Calculated properties

According to r2SCAN meta-GGA, Pd2 Se3 in #60 has a lattice constant a of 9.062 angstrom, a b of 6.553 angstrom, a lattice parameter c of 6.648 angstrom, a ρ of 7.567 g/cm³, a ⟨d$_{NN}$⟩ of 2.530 angstrom and a shortest interatomic distance of 2.519 angstrom.
At the Stillinger-Weber (force field) level, Hg6ZnCd5Se4Te8 in Fmm2 shows an average volume per atom of 31.2 Å^3/atom.